Calculated properties

Formula; Symmetry; Functional; Result
Na2PuO3; C2/c; r2SCAN meta-GGA; "energy above hull 0.0 meV/atom; cohesive energy 4.92 eV/atom; density 6.69 g/cm³; formation energy with spin-orbit coupling -2.621 eV/atom"
Zr3Ni2RhGa3; P-62m; r2SCAN meta-GGA; "quadrupole coupling size (Ga) 12.4 MHz; highest NQR line (Ga) 6.19 MHz"
ordered W0.5Mo0.5C; Pmm2; r2SCAN meta-GGA; "states at the Fermi level per eV per atom of its element (W 5d) 0.25; states at the Fermi level per eV per atom of its element (Mo 4d) 0.24; states at the Fermi level per eV per atom of its element (C 2p) 0.078"
Pd3PtSi2; Pmc21; r2SCAN meta-GGA; energy of formation -0.66 eV/atom